Computed values

1. α-B₂O₃ (space group P3₁21): r²SCAN B_0 51 GPa; vs observed: B2O3 (amorphous): bulk modulus 13 GPa (adiabatic)